Simulation summary

Compound	Symmetry	Case	Theory	Remark	Result
Zn6S2Se3Te	P3m1	-	MACE-MPA-0 (machine-learned potential)	-	V/N 23.5 Å³ per atom
ZrHfC2	Pmmn	on the lattice of ZrTiC2	r2SCAN	-	electronic density of states near the Fermi level (within about 0.2 eV) 0.118 states/eV per atom
Li3Sb	P4/mmm	-	PET-OMat-S (machine-learned potential)	without LO-TO splitting	top zone-centre optical mode 374 cm-1
Ti	Fm-3m, No. 225	+1.5% biaxial strain in the (110) plane	LDA	-	electronic density of states near the Fermi level (within about 0.2 eV) 1.787 states/eV per atom; mean magnitude of the group velocity on the Fermi surface 3.336 10⁵ m/s